First-principles data

r²SCAN gives Y4RhGa3 [Pmm2] a modulus of rigidity of 28 GPa and a Young's modulus (Y) of 75 GPa.